{"formula": "La5Ni2PtGa2Si3BrF", "sg": "P3m1", "xc": "r2SCAN+rVV10", "remark": "the magnetic order is undecided", "largest atomic moment [μB]": 0.08, "magnetisation [T]": 0.01, "lead of parallel spins over the best other order [meV per magnetic atom]": 1}
{"formula": "Mn5Ti(PO4)6", "sg": "P1", "xc": "r2SCAN+U", "shear modulus [GPa]": 55, "Young's modulus [GPa]": 144}
{"formula": "Ca8As2S5", "sg": "C2/m", "xc": "r²SCAN", "volume [Å³ per atom]": 25.0}
{"formula": "BiAs3O6", "sg": "Pc", "xc": "HSE06", "calculated band gap [eV]": 4.65}
{"formula": "KSc12Te15", "sg": "P-62m", "xc": "r2SCAN+rVV10", "bulk modulus [GPa]": 28}
{"formula": "Rb5Ce2GdS8", "sg": "C2/m", "xc": "r2SCAN+rVV10", "formation energy [eV per atom]": -1.88}
{"formula": "MoTe2 (molybdenum ditelluride)", "sg": "P63/mmc", "case": "Br atom occupying a Te lattice site (BrTe)", "xc": "the study of a defect in HSE06 (with r2SCAN+rVV10's lattice and size correction)", "defect's acceptor level by HSE06, above the valence-band top [eV]": 1.12, "defect's deepest level by HSE06, from the nearer band edge [eV]": 0.41, "Br's donor level below the conduction-band bottom, by HSE06 [eV]": 0.41}
{"formula": "Na15W4O20", "sg": "P-1", "xc": "r2SCAN+U", "bulk modulus [GPa]": 63}
{"formula": "KW3Te3", "sg": "P63/m", "xc": "r2SCAN+rVV10", "shear modulus [GPa]": 24, "Young's modulus [GPa]": 59}
{"formula": "ScTa3N4(10-10) surface", "sg": "P-3m1", "xc": "r²SCAN", "surface energy [J/m²]": 2.01}
{"formula": "Hf4ON", "sg": "P21/c", "xc": "r²SCAN", "volume [Å³ per atom]": 15.3}
{"formula": "SiO2", "sg": "P6222", "case": "neutral O vacancy, O-rich", "xc": "r²SCAN", "formation energy [eV]": 5.81}
{"formula": "SrLaMgTaO6(010) surface", "sg": "P21", "xc": "r²SCAN", "surface energy [J/m²]": 1.47}
{"formula": "LiMoO2", "sg": "R-3m", "case": "neutral vacant Mo site (VMo)", "xc": "r2SCAN+U", "change of the net moment by a vacancy [μB]": 0.00}
{"formula": "PdAu9Ta12N10", "sg": "Pmm2", "case": "(010) surface", "xc": "RPBE", "remark": "on the PdAu side of (010), O next to Pd, H to Au and Pd", "energy of H2O's fragments side by side in RPBE [eV]": 0.87}
{"formula": "Zn2PCl", "sg": "P212121", "xc": "HSE06", "calculated least direct gap [eV]": 3.18, "density [g/cm³]": 3.40, "energy above competing phases [meV/atom]": 9}
{"formula": "Ca16PdSn15O48", "sg": "R3", "xc": "B3LYP", "calculated band gap [eV]": 4.31}
{"formula": "clinopyroxene zinc metasilicate", "sg": "C2/c", "xc": "HSE06", "calculated least direct gap [eV]": 5.70}
{"formula": "Ba2SrMgTa2O9(10-14) surface", "sg": "P63/mmc", "xc": "r²SCAN", "ionization potential [eV]": 5.14}
{"formula": "Ni2TiIn", "sg": "Fm-3m", "case": "(111) surface, no spin", "xc": "r²SCAN", "surface energy [J/m²]": 1.97}
{"formula": "cubic perovskite SrNbO3", "sg": "Pm-3m", "case": "temperature: 1600", "xc": "PET-MAD, by classical dynamics", "mean linear thermal expansion from 300 K to 1600 K in dynamics under a universal potential [10⁻⁶/K]": 9.4}
{"formula": "TiTa2N4", "sg": "C2/m", "xc": "r²SCAN", "calculated band gap [eV]": 0.00}
{"formula": "HfTa2O7", "sg": "Ima2", "xc": "HSE06", "calculated least direct gap [eV]": 4.56}
{"formula": "Sr4Ce4O11(O2)", "sg": "Pm", "xc": "HSE06", "calculated least direct gap [eV]": 4.16, "calculated band gap with spin-orbit coupling [eV]": 3.95}